Calculated properties

B2 MgY [No. 221] by AM05 → density of states N(E) averaged over approximately E_F ± 0.2 eV 1.241 states/eV per atom, Fermi-surface average of v_F 2.947 10⁵ m/s, direction-averaged ω_p 3.836 eV, ⟨ρλ⟩ (orientational average) 11.22 10⁻¹⁶ Ω m²
MoAg [P4/nmm] by r2SCAN → density of states N(E) averaged over approximately E_F ± 0.2 eV 0.751 states/eV per atom, Fermi-surface average of v_F 4.306 10⁵ m/s, direction-averaged ω_p 5.543 eV, bare in-plane plasma frequency ω_p,ab 5.641 eV, intraband plasma frequency ω_p (E ∥ c) 5.341 eV, ⟨ρλ⟩ (orientational average) 9.288 10⁻¹⁶ Ω m²
hexagonal N3Nb2Ti [No. 187] by PBEsol → density of states N(E) averaged over approximately E_F ± 0.2 eV 0.397 states/eV per atom, Hill-averaged shear modulus G_H 200.9 GPa, Young's modulus (Voigt–Reuss–Hill average) 496.9 GPa, elastic constant C11 576.2 GPa, elastic constant C12 193.6 GPa, elastic constant C13 126.3 GPa
cubic NbTi [No. 221] by PBEsol+SOC → density of states N(E) averaged over approximately E_F ± 0.2 eV 1.914 states/eV per atom, Fermi-surface average of v_F 3.892 10⁵ m/s
NiAs-type ScTe [No. 194] by PBEsol → density of states N(E) averaged over approximately E_F ± 0.2 eV 0.772 states/eV per atom, Fermi-surface average of v_F 3.446 10⁵ m/s, Hill-averaged shear modulus G_H 38.73 GPa, Young's modulus (Voigt–Reuss–Hill average) 98.31 GPa, elastic constant C11 101.2 GPa, elastic constant C12 39.52 GPa
trigonal CaSb2Zn2 [No. 164], at 1.5 GPa by PBE+SOC → density of states N(E) averaged over approximately E_F ± 0.2 eV 0.046 states/eV per atom
rhombohedral NTiW [No. 160], on the lattice of WMoN by LDA → density of states N(E) averaged over approximately E_F ± 0.2 eV 0.715 states/eV per atom, Fermi-surface average of v_F 3.326 10⁵ m/s
cubic In3La [No. 221] by r2SCAN (remark: doubtful) → density of states N(E) averaged over approximately E_F ± 0.2 eV 0.549 states/eV per atom, Fermi-surface average of v_F 4.813 10⁵ m/s
L12 PbPd3 by LDA → density of states N(E) averaged over approximately E_F ± 0.2 eV 0.311 states/eV per atom, Fermi-surface average of v_F 2.246 10⁵ m/s, Hill-averaged shear modulus G_H 58.61 GPa, Young's modulus (Voigt–Reuss–Hill average) 158.3 GPa, elastic constant C11 233.6 GPa, elastic constant C12 148.8 GPa
α-Ta2C [P-3m1] by revPBE → density of states N(E) averaged over approximately E_F ± 0.2 eV 0.237 states/eV per atom
hcp Y [P63/mmc] by r2SCAN+rVV10 → density of states N(E) averaged over approximately E_F ± 0.2 eV 1.854 states/eV per atom, Fermi-surface average of v_F 2.865 10⁵ m/s
Ge by PBE (remark: doubtful) → density of states N(E) averaged over approximately E_F ± 0.2 eV 0.028 states/eV per atom
Ta2W3 [R-3m] by PBE → density of states N(E) averaged over approximately E_F ± 0.2 eV 0.404 states/eV per atom
cubic Ir3Nb [No. 221] by r2SCAN → density of states N(E) averaged over approximately E_F ± 0.2 eV 0.353 states/eV per atom, Fermi-surface average of v_F 6.445 10⁵ m/s
anti-NiAs-type NNb, at 8 GPa by PW91 → density of states N(E) averaged over approximately E_F ± 0.2 eV 0.193 states/eV per atom, Fermi-surface average of v_F 4.862 10⁵ m/s
tetragonal AlNb [No. 141] by PBE → density of states N(E) averaged over approximately E_F ± 0.2 eV 0.544 states/eV per atom, Fermi-surface average of v_F 4.350 10⁵ m/s